Calculated properties

Crystal & System & Functional & Remark & Formation energy relative to CH4(g), H2O(g) and H2(g) [eV] \\
\hline
CH3O adsorbed on Ir(111) precovered with 1.9 (Cp) per nm² & 1.61 nm² cell & r2SCAN+rVV10//rev-vdW-DF2 & the same calculation in rev-vdW-DF2 missed its lab check on clean surfaces; the layer has a lower arrangement that the search missed & 1.07 \\